Simulation summary

L10 TiGa (P4/mmm) by DFT-PBE => lowest ω_opt(Γ) (< 0 if imaginary) 182.9 cm^-1
trigonal In2AlSbAs2 (P3m1, #156), +1.6% biaxial strain parallel to (0001) by revPBE => lowest ω_opt(Γ) (< 0 if imaginary) 35.84 cm^-1
YMn2Al3 (P6/mmm) by PET-OMat-S (machine-learned potential) => lowest ω_opt(Γ) (< 0 if imaginary) 84.90 cm^-1
Ge2SeTe (P4/mmm), at 0.5 GPa by DFT-PBEsol => lowest ω_opt(Γ) (< 0 if imaginary) -97.20 cm^-1
rhombohedral Al8P7As (R3m, #160) by PET-OMAD-S (machine-learned potential) => lowest ω_opt(Γ) (< 0 if imaginary) 44.31 cm^-1
cuprite Cu2O, +2.4% biaxial strain in (110), no Poisson relaxation by DFT-PBEsol => lowest ω_opt(Γ) (< 0 if imaginary) 69.27 cm^-1
orthorhombic Ga2AlAs2Sb (Imm2, #44), -2.25% [100] uniaxial strain by DFT (r2SCAN) => lowest ω_opt(Γ) (< 0 if imaginary) 60.87 cm^-1
D022 TaGa3, -1% biaxial strain parallel to (001) by DFT-PBEsol => lowest ω_opt(Γ) (< 0 if imaginary) 87.67 cm^-1
rhombohedral CaZnSeTe (R3m, #160) by PET-MAD-S 1.6 (machine-learned potential) => lowest ω_opt(Γ) (< 0 if imaginary) 43.24 cm^-1
SrSnO3 (Imma), -1.5% biaxial strain in the (001) plane by DFT-PBEsol => lowest ω_opt(Γ) (< 0 if imaginary) 88.16 cm^-1, average ε∞ 4.369, static refractive index n(0) averaged over directions 2.090
ilmenite NaSbO3 (R-3, #148), +2.4% biaxial strain parallel to (0001) by PET-OMAD-S (machine-learned potential) => lowest ω_opt(Γ) (< 0 if imaginary) 142.1 cm^-1
L10 FeNi (P4/mmm) by DFT-PBE => lowest ω_opt(Γ) (< 0 if imaginary) 201.0 cm^-1
trigonal SnSi3 (P3m1, #156), with the lattice vectors of GeSi3 by PET-OMAD-S (machine-learned potential) => lowest ω_opt(Γ) (< 0 if imaginary) 11.03 cm^-1
InAlN2 (P3m1), -3% uniaxial strain along [0001] by DFT-PBEsol => lowest ω_opt(Γ) (< 0 if imaginary) 144.9 cm^-1
trigonal Pb2SnSe3 (P-3m1, #164), pressurized to 4 GPa by MACE-MPA-0 (machine-learned potential) => lowest ω_opt(Γ) (< 0 if imaginary) 51.15 cm^-1
rhombohedral GaAl3O6 (R3, #146), +1.5% biaxial strain parallel to (0001) by MACE-MPA-0 (machine-learned potential) => lowest ω_opt(Γ) (< 0 if imaginary) 203.3 cm^-1